DFT results

Formula; Space group; Case; Theory; Remark; Result; expt.
Ta6AlSiC4; P-6m2, #187; neutral Al interstitial (Al(i)), 48-atom supercell, elemental reference states; r2SCAN+rVV10; doubtful: it includes the strain energy of another functional's geometry; formation energy E_f 2.85 eV; -
As2O3; Fdd2, #43; nanosheet, 3-layer slab; PBE+D2; -; computed energy band gap 3.56 eV; bulk As2O3 (monoclinic, P21/c): band gap 4.0 eV
platinum palladium germanide (PtPdGe2); P2_1/m, #11; (010) slab, slab thickness = 7.3 Å; PW91; -; density of states within about 0.2 eV of the Fermi energy 0.392 states/eV per atom; -
KBiF6; Ia-3; -; PBEsol+D3(BJ); doubtful: it includes the strain energy of another functional's geometry; enthalpy of formation -2.22 eV per atom; -
ZrCo6Si4Ge2; P3m1, #156; -; PET-OMat-S (machine-learned potential); -; "Hill shear modulus 114.8 GPa; VRH Young's modulus 286.1 GPa; highest phonon frequency at q = 0 for the cell used in the calculation 449.5 1/cm; ΔH_mix relative to ZrCo6Ge6 (P6/mmm) and ZrCo6Si6 (P6/mmm) -5.184 meV/atom; Poisson's ratio (Voigt–Reuss–Hill average) 0.247; v_L (polycrystal) 6.879 km s⁻¹"; -
Mn3Cu2AuSn2 intermetallic; Pm, #6; -; AM05; doubtful: it includes the strain energy of another functional's geometry; ΔH_mix relative to Mn3Cu3Sn2 (Amm2) and Mn3Au3Sn2 (Amm2) -2.072 meV/atom; -
indium gallium telluride (In3GaTe4); I-42m, #121; -; LDA; -; computed energy band gap 0.00 eV; -
ferrite (Fe); -; (001) slab, slab thickness = 18.5 Å; GGA-PBE; -; "mean distance to the closest neighbouring atom 2.447 Å; geometric slab thickness excluding atomic radii 17.03 Å; minimum nearest-neighbour distance 2.437 Å"; -